formula, symmetry, functional, result
tetragonal MgCuAu2, P4/mmm, r2SCAN, elastic shear modulus 31.0 GPa; E 85.7 GPa; Poisson's ratio (μ) 0.38; density ρ 12.7 g/cm³; incompressibility K 121 GPa; universal elastic anisotropy (AU) 2.4
tetragonal Nb2VRh9, P4/mmm, r2SCAN, ⟨q_Bader⟩(Nb) 1.50 e; ⟨q_Bader⟩(V) 1.29 e; ⟨q_Bader⟩(Rh) -0.48 e